{"formula": "Cs adatom on free-standing O-doped 1H-MoSe2 monolayer (one upper-face Se replaced by O)", "case": "where it lands from above", "xc": "r2SCAN+rVV10", "remark": "the spin state depends on the k-mesh", "atomic moment of cesium by Hirshfeld analysis [μB]": 0.00, "net magnetic moment (spin) [μB]": 1}